First-principles data

N2H4 on fluorinated cubic bixbyite Y2O3(111) with F_br at 3.1 nm⁻² (coverage 0.52 per nm², intact) was studied in r²SCAN+rVV10, where its shortest N-Y bond length between adsorbate and surface equals 2.63 Å, its largest change in N-N bond length on adsorption equals 0.014 Å and its largest change in N-H bond length on adsorption equals 0.007 Å.